| Compound | Space group | System | Functional | Thermoelectric power at 600 K and a carrier density of 1e+18 cm⁻³ [μV K⁻¹] | Thermoelectric power at 600 K and a carrier density of 1e+19 cm⁻³ [μV K⁻¹] | Thermoelectric power at 600 K and a carrier density of 1e+20 cm⁻³ [μV K⁻¹] | Thermoelectric power at 600 K and a carrier density of 1e+21 cm⁻³ [μV K⁻¹] |
|---|---|---|---|---|---|---|---|
| hexagonal BaNbO₃ | #194 | p-type carriers | HSE06 with spin–orbit coupling | 632 | 437 | 242 | 80 |